compound, space group, theory, result
NaLa2IrO6, P21/c, r2SCAN meta-GGA, density 7.31 g/cm³; E_compound − E_competing phases -24 meV per atom; E_coh per atom 5.82 eV/atom
Mn1 Ni1 O4 Si1, Pnma, HSE06 hybrid DFT, maximum local moment m_max 4.24 μ_B; magnetization 0.00 T; min(E_non-FM) − EFM -20 meV per magnetic atom